Calculated properties

formula; space group; case; theory; remark; defect formation energy [eV]
ZnTi4N2; Cmcm, #63; Va_N⁰ center, 42-site supercell, all Δμ = 0 relative to the elemental phases; HSE06 hybrid DFT; doubtful: it includes the strain energy of another functional's geometry; 4.49
Ru2WNbTa2; Cmmm, #65; Nb_Ru⁰ center, 24-site supercell, all Δμ = 0 relative to the elemental phases; r2SCAN meta-GGA; -; 0.07
In2Y6O; Fm-3m, #225; Va_Y⁰ center, 36-site supercell, all Δμ = 0 relative to the elemental phases; BEEF-vdW; doubtful: it includes the strain energy of another functional's geometry; 1.28
Zn4Ca2GeSi3; P-4m2, #115; Va_Zn⁰ center (site 1 of 3), 30-site supercell, all Δμ = 0 relative to the elemental phases; DFT (PBEsol); -; 1.10
Cu4PtLa; F-43m, #216; Va_La⁰ center, 24-site supercell, all Δμ = 0 relative to the elemental phases; DFT (PBEsol); -; 3.90
ZnHf5Sb3; P6_3/mcm, #193; Zn_i⁰ center, 36-site supercell, all Δμ = 0 relative to the elemental phases; optPBE-vdW; doubtful: it includes the strain energy of another functional's geometry; 4.60
Mg4Ta3TiN8; R-3m; neutral Mg vacancy (site 2 of 2), 32-atom cell, from the pure elements; HSE06 hybrid DFT; doubtful: it includes the strain energy of another functional's geometry; 1.99
InZnF5; C2/c, #15; Va_F⁰ center (site 2 of 3), 28-site supercell, all Δμ = 0 relative to the elemental phases; DFT (PBEsol); -; 4.51
Ni6ScP4; P-6m2, #187; Va_Ni⁰ center (11-fold site), 33-site supercell, all Δμ = 0 relative to the elemental phases; DFT-LDA; doubtful: it includes the strain energy of another functional's geometry; 1.43
ScCu4ZnAl2; P4/mmm; neutral Cu-on-Sc antisite, 32-atom cell, from the pure elements; DFT (PBEsol); -; 1.29
TiNbCo8Al2; P3m1; neutral Al-on-Co antisite (site 4 of 4), 36-atom cell, from the pure elements; BEEF-vdW; doubtful: it includes the strain energy of another functional's geometry; -0.58
Zr2Hf3C2N3; I4mm, #107; Va_N⁰ center (site 3 of 3), 50-site supercell, all Δμ = 0 relative to the elemental phases; r2SCAN-L; doubtful: it includes the strain energy of another functional's geometry; 3.59
SnFe3Ta2; P6_3/mmc, #194; Ta_Sn⁰ center, 36-site supercell, all Δμ = 0 relative to the elemental phases; SevenNet-0 (machine-learned potential); -; -0.30
AlIn5As2Sb4; Pmm2, #25; Va_In⁰ center (site 1 of 5), 24-site supercell, all Δμ = 0 relative to the elemental phases; DFT (PBEsol); doubtful; 0.55
Mo6TaTi2; C2/m, #12; Va_Ti⁰ center, 27-site supercell, all Δμ = 0 relative to the elemental phases; r2SCAN+rVV10; -; 3.37
Sr2Pd4GeBi3; P-4m2, #115; Va_Bi⁰ center (5-fold site), 30-site supercell, all Δμ = 0 relative to the elemental phases; HSE06 hybrid DFT; doubtful: it includes the strain energy of another functional's geometry; 2.19
La4Sb3O4; C2; neutral Sb vacancy (8-fold site), 33-atom cell, from the pure elements; DFT (PBEsol); -; 0.62
InBi2Sb3Te9; P3m1, #156; Sb_i⁰ center, 45-site supercell, all Δμ = 0 relative to the elemental phases; DFT-LDA; doubtful: it includes the strain energy of another functional's geometry; 0.86
HfNb2Ti3C6; C2/m; neutral C vacancy (site 2 of 2), 36-atom cell, from the pure elements; DFT (PBEsol); -; 0.58
In4CuAg; Cccm, #66; Va_In⁰ center (site 2 of 2), 36-site supercell, all Δμ = 0 relative to the elemental phases; r2SCAN+SOC; -; 0.59
Pt8Ba2As; Cm, #8; Va_Pt⁰ center (next to 1 As and 7 Pt), 33-site supercell, all Δμ = 0 relative to the elemental phases; optB88-vdW; doubtful: it includes the strain energy of another functional's geometry; 1.53
RuLa2CaO6; P2_1/c, #14; Ca_Ru⁰ center, 40-site supercell, all Δμ = 0 relative to the elemental phases; MACE-MPA-0 (machine-learned potential); -; -3.54
Sr2IrGa2; C2/m; neutral Ga vacancy (9-fold site), 30-atom cell, from the pure elements; r2SCAN meta-GGA; -; 1.36
thiogallate-type Al2CdS4; -; Va_Cd⁰ center, 35-site supercell, all Δμ = 0 relative to the elemental phases; SevenNet-0+D3(BJ) (machine-learned potential); -; 3.18
W4TaN5; P-6m2, #187; Va_Ta⁰ center, 40-site supercell, all Δμ = 0 relative to the elemental phases; vdW-DF-cx; doubtful: it includes the strain energy of another functional's geometry; 0.99
Mo2S3Te; P-3m1, #164; Va_Te⁰ center, 36-site supercell, all Δμ = 0 relative to the elemental phases; DFT-LDA; doubtful: it includes the strain energy of another functional's geometry; 1.77
Au3Cr; I4/mmm, #139; Cr_Au⁰ center (site 2 of 3), 32-atom simulation cell, Cr-rich chemical potentials; r2SCAN meta-GGA; -; 0.23
Zn2Cu9Ge; P4/mmm, #123; Va_Cu⁰ center (site 3 of 4), 48-site supercell, all Δμ = 0 relative to the elemental phases; r2SCAN meta-GGA; -; 1.09
AuInCr4S8; F-43m; neutral Cr interstitial, 28-atom cell, from the pure elements; DFT (PBEsol); -; 2.06
TiHfGe; P4/nmm, #129; Ge_Ti⁰ center, 24-site supercell, all Δμ = 0 relative to the elemental phases; DFT (PBEsol); -; 0.32
ZnMg14Si; P-6m2, #187; Va_Mg⁰ center (next to 10 Mg and 2 Zn), 32-site supercell, all Δμ = 0 relative to the elemental phases; r2SCAN meta-GGA; doubtful; 0.77
Mo2NbTa4C7; Cm, #8; Va_C⁰ center (next to 1 Mo, 2 Nb and 3 Ta), 42-site supercell, all Δμ = 0 relative to the elemental phases; HSE06 hybrid DFT; doubtful: it includes the strain energy of another functional's geometry; 0.03